Simulation summary

hexagonal Sc6RuSe2 in P-62m, #189, pressure: 12 GPa by r2SCAN → density of states within about 0.2 eV of the Fermi level 0.826 states/eV per atom
tetragonal AuZn2Sn in P4/mmm, #123 by LDA → density of states within about 0.2 eV of the Fermi level 0.376 states/eV per atom, mean Fermi velocity 11.53 10⁵ m/s, elastic constant C11 90.95 GPa, elastic constant C12 104.7 GPa, elastic constant C13 96.52 GPa, elastic constant C33 94.98 GPa
TiCu2 in Cmcm, +1.5% uniaxial strain along [001], other dimensions held by r2SCAN → density of states within about 0.2 eV of the Fermi level 0.533 states/eV per atom, energy relative to the unstrained cell 2.449 meV/atom, uniaxial stress, positive in tension 3.736 GPa
rhombohedral Hf2Zr2NbN5 in R-3m, #166 by HISS (remark: doubtful) → density of states within about 0.2 eV of the Fermi level 0.258 states/eV per atom
tetragonal HfPt3Zn2 in P4/mmm, #123, lattice fixed to that of VPt3Zn2 by r2SCAN-L → density of states within about 0.2 eV of the Fermi level 0.386 states/eV per atom
tetragonal ZrTiNi2Ge4 in P4mm, #99 by HSE06 → density of states within about 0.2 eV of the Fermi level 0.417 states/eV per atom
orthorhombic TiCo2NiAl2 in Amm2, #38 by LDA → density of states within about 0.2 eV of the Fermi level 0.676 states/eV per atom
orthorhombic Ti5SnGa2O2 in Amm2, #38 by HSE12s → density of states within about 0.2 eV of the Fermi level 0.333 states/eV per atom
trigonal AuPd2CuSn2 in P3m1, #156 by HSE06 → density of states within about 0.2 eV of the Fermi level 0.257 states/eV per atom, elastic constant C11 179.8 GPa, elastic constant C12 115.2 GPa, elastic constant C13 95.34 GPa, elastic constant C33 164.7 GPa, elastic constant C44 -0.24 GPa
rhombohedral Ba2Pd6SiAs in R-3m, #166 by r2SCAN → density of states within about 0.2 eV of the Fermi level 0.403 states/eV per atom, shear modulus (Hill average) 25.52 GPa, Young's modulus (Hill average) 70.22 GPa, elastic constant C11 141.4 GPa, elastic constant C12 73.62 GPa, elastic constant C13 72.05 GPa
tetragonal Zr2MoGe2 in P4/mbm, #127, (100) biaxial strain, ε = +2% by r2SCAN (remark: doubtful: the k-mesh, or the interpolation on it, may be too coarse) → density of states within about 0.2 eV of the Fermi level 0.297 states/eV per atom
Hg2TeS in P4/mmm by SCAN → density of states within about 0.2 eV of the Fermi level 0.447 states/eV per atom, mean Fermi velocity 7.230 10⁵ m/s